Computed values

Q: What does r2SCAN meta-GGA give for the (1 1 0) ZrBi surface (P4/nmm) (11.2 Å film)?
A: The average distance from each atom to its closest neighbor is 2.931 Å, the distance between the top and bottom atomic planes of the slab is 9.188 Å and the minimum nearest-neighbour distance is 2.869 Å.

Q: What does HSE06 hybrid DFT give for the (1 0 0) KNaCdSnS4 surface (I-4) (10.5 Å film)?
A: The average distance from each atom to its closest neighbor is 2.551 Å, the distance between the top and bottom atomic planes of the slab is 9.753 Å and the minimum nearest-neighbour distance is 2.316 Å.

Q: What does DFT (PBEsol) give for a (001) film of Ni8Ga2Sb (about 11 Å thick (on the ordered crystal's own axes), with Pt for the outermost Ni)?
A: The average distance from each atom to its closest neighbor is 2.439 Å, the height difference Δz between the highest and lowest atoms is 10.47 Å and the separation between a replacement atom and the closest atom in the rest of the thin film is 2.496 Å.

Task: estimate the r2SCAN meta-GGA result for the (1 0 0) Nb2W2Mo3 surface (C2/m) (14.9 Å film).
Answer: average distance from each atom to its closest neighbor 2.700 Å, distance between the top and bottom atomic planes of the slab 13.96 Å and minimum nearest-neighbour distance 2.636 Å

Task: estimate the r2SCAN meta-GGA result for the (1 1 0) Y5PdIn4 surface (P4/mmm) (5.0 Å film).
Answer: average distance from each atom to its closest neighbor 3.075 Å, distance between the top and bottom atomic planes of the slab 3.154 Å and minimum nearest-neighbour distance 2.757 Å

Q: What does r2SCAN meta-GGA give for the (100) surface of BaCa (P4/nmm) (7.0 Å film)?
A: The average distance from each atom to its closest neighbor is 4.039 Å, the distance between the top and bottom atomic planes of the slab is 5.187 Å and the minimum nearest-neighbour distance is 3.931 Å.

Task: estimate the r2SCAN meta-GGA result for the (11-20) SrLaAg2Ge2 surface (P-3m1) (6.8 Å film).
Answer: average distance from each atom to its closest neighbor 2.771 Å, distance between the top and bottom atomic planes of the slab 4.699 Å and minimum nearest-neighbour distance 2.557 Å

Q: What does DFT (PBEsol) give for a (001) film of Co5Ni2 (about 11 Å thick ({210} on the underlying cubic axes), with Ru for the outermost Co)?
A: The average distance from each atom to its closest neighbor is 2.420 Å, the height difference Δz between the highest and lowest atoms is 10.02 Å and the separation between a replacement atom and the closest atom in the rest of the thin film is 2.416 Å.

Q: What does r2SCAN meta-GGA give for the (1 1 0) TaRhAl2 surface (P4/mmm) (8.3 Å film)?
A: The average distance from each atom to its closest neighbor is 2.587 Å, the distance between the top and bottom atomic planes of the slab is 6.290 Å and the minimum nearest-neighbour distance is 2.524 Å.

Q: What does DFT (PBEsol) give for the (11-20) surface of Ti3CrN4 (R-3m) (4.5 Å film)?
A: The average distance from each atom to its closest neighbor is 1.996 Å, the distance between the top and bottom atomic planes of the slab is 2.935 Å and the minimum nearest-neighbour distance is 1.929 Å.

Task: estimate the DFT (PBEsol) result for the (1 1 1) PuGe3 surface (Pm-3m) (4.8 Å film) (remark: not the ground state).
Answer: average distance from each atom to its closest neighbor 2.843 Å, distance between the top and bottom atomic planes of the slab 2.737 Å and minimum nearest-neighbour distance 2.802 Å

Task: estimate the r2SCAN meta-GGA result for the (0 0 1) TaNi4P2 surface (P42/mnm) (7.0 Å film).
Answer: average distance from each atom to its closest neighbor 2.247 Å, distance between the top and bottom atomic planes of the slab 5.479 Å and minimum nearest-neighbour distance 2.169 Å

Q: What does HSE06 hybrid DFT give for the (0 1 0) Mg3SSe2 surface (Cc) (6.2 Å film)?
A: The average distance from each atom to its closest neighbor is 2.426 Å, the distance between the top and bottom atomic planes of the slab is 4.509 Å and the minimum nearest-neighbour distance is 2.363 Å.

Q: What does DFT (PBEsol) give for a (10-10) film of Zr6CO2 (about 15 Å thick (on the ordered crystal's own axes), with Se for the outermost O)?
A: The average distance from each atom to its closest neighbor is 2.266 Å, the height difference Δz between the highest and lowest atoms is 14.68 Å and the separation between a replacement atom and the closest atom in the rest of the thin film is 2.570 Å.

Task: estimate the r2SCAN meta-GGA result for the (1 0 0) Y4AsTe3 surface (I4/mmm) (15.0 Å film).
Answer: average distance from each atom to its closest neighbor 2.929 Å, distance between the top and bottom atomic planes of the slab 12.82 Å and minimum nearest-neighbour distance 2.791 Å

Q: What does r2SCAN meta-GGA give for the (1 0 0) Sr2MnO3F surface (P4/nmm) (3.8 Å film) (remark: not the ground state)?
A: The average distance from each atom to its closest neighbor is 2.125 Å, the distance between the top and bottom atomic planes of the slab is 3.532 Å and the minimum nearest-neighbour distance is 1.847 Å.

Q: What does r2SCAN meta-GGA give for the (0 0 1) Ba3Au4Cu2 surface (C2/m) (8.7 Å film)?
A: The average distance from each atom to its closest neighbor is 2.816 Å, the distance between the top and bottom atomic planes of the slab is 6.386 Å and the minimum nearest-neighbour distance is 2.566 Å.

Q: What does DFT (PBEsol) give for a (001) film of LaRuIn4 (about 15 Å thick (on the ordered crystal's own axes), with Al for the outermost In)?
A: The average distance from each atom to its closest neighbor is 2.783 Å, the height difference Δz between the highest and lowest atoms is 12.60 Å and the separation between a replacement atom and the closest atom in the rest of the thin film is 2.675 Å.

Task: estimate the HSE06 hybrid DFT result for the (0 1 0) Pb2SeTe surface (C2/m) (4.4 Å film).
Answer: average distance from each atom to its closest neighbor 2.879 Å, distance between the top and bottom atomic planes of the slab 2.240 Å and minimum nearest-neighbour distance 2.827 Å

Q: What does DFT (PBEsol) give for a (11-20) film of RaO (about 12 Å thick, with Ba for the outermost Ra)?
A: The average distance from each atom to its closest neighbor is 2.594 Å, the height difference Δz between the highest and lowest atoms is 9.770 Å and the separation between a replacement atom and the closest atom in the rest of the thin film is 2.557 Å.

Q: What does r2SCAN+D3(BJ) give for a sheet of Zr2SeTe3 (P-3m1) (3 layers)?
A: The average distance from each atom to its closest neighbor is 2.815 Å, the height difference Δz between the highest and lowest atoms is 17.01 Å and the mean layer spacing is 6.692 Å.

Task: estimate the r2SCAN meta-GGA result for the (100) surface of RuB2 (Pmmn) (8.6 Å film).
Answer: average distance from each atom to its closest neighbor 1.886 Å, distance between the top and bottom atomic planes of the slab 7.002 Å and minimum nearest-neighbour distance 1.708 Å

Q: What does r2SCAN meta-GGA give for the (10-10) Zr6CN2 surface (P-31m) (9.8 Å film)?
A: The average distance from each atom to its closest neighbor is 2.189 Å, the distance between the top and bottom atomic planes of the slab is 8.169 Å and the minimum nearest-neighbour distance is 2.085 Å.

Q: What does r2SCAN meta-GGA give for the (1 0 1) TiNiSi2 surface (P4/nmm) (9.8 Å film)?
A: The average distance from each atom to its closest neighbor is 2.391 Å, the distance between the top and bottom atomic planes of the slab is 9.469 Å and the minimum nearest-neighbour distance is 2.149 Å.

Q: What does DFT (PBEsol) give for a (11-20) film of ScVB4 (about 8 Å thick, with Ti for the outermost Sc)?
A: The average distance from each atom to its closest neighbor is 1.938 Å, the height difference Δz between the highest and lowest atoms is 6.011 Å and the separation between a replacement atom and the closest atom in the rest of the thin film is 2.428 Å.

Q: What does HSE06 hybrid DFT give for the (0 1 0) Rb2MgZn2Se4 surface (C2/m) (4.0 Å film)?
A: The average distance from each atom to its closest neighbor is 2.570 Å, the distance between the top and bottom atomic planes of the slab is 2.634 Å and the minimum nearest-neighbour distance is 2.323 Å.

Task: estimate the r2SCAN meta-GGA result for the (0 0 1) Ag6Al surface (I4/mmm) (13.5 Å film).
Answer: average distance from each atom to its closest neighbor 2.811 Å, distance between the top and bottom atomic planes of the slab 11.62 Å and minimum nearest-neighbour distance 2.749 Å

Task: estimate the HSE06 hybrid DFT result for the (1 0 0) Ga4AlP4As surface (I-4m2) (7.8 Å film).
Answer: average distance from each atom to its closest neighbor 2.348 Å, distance between the top and bottom atomic planes of the slab 6.557 Å and minimum nearest-neighbour distance 2.323 Å

Task: estimate the HSE06 hybrid DFT result for the (110) surface of chalcopyrite ZnSnN2 (I-42d) (6.7 Å film).
Answer: average distance from each atom to its closest neighbor 1.979 Å, distance between the top and bottom atomic planes of the slab 5.199 Å and minimum nearest-neighbour distance 1.907 Å

Q: What does r2SCAN meta-GGA give for the (1 1 0) Sr4Mg3 surface (I4/mmm) (8.6 Å film)?
A: The average distance from each atom to its closest neighbor is 3.440 Å, the distance between the top and bottom atomic planes of the slab is 6.117 Å and the minimum nearest-neighbour distance is 3.107 Å.

Q: What does r2SCAN meta-GGA give for the (010) surface of FePd3Cu (Cmcm) (8.9 Å film)?
A: The average distance from each atom to its closest neighbor is 2.582 Å, the distance between the top and bottom atomic planes of the slab is 6.837 Å and the minimum nearest-neighbour distance is 2.564 Å.

Task: estimate the r2SCAN meta-GGA result for the (1 1 0) Cu2STe surface (I-42d) (5.8 Å film).
Answer: average distance from each atom to its closest neighbor 2.288 Å, distance between the top and bottom atomic planes of the slab 4.384 Å and minimum nearest-neighbour distance 2.161 Å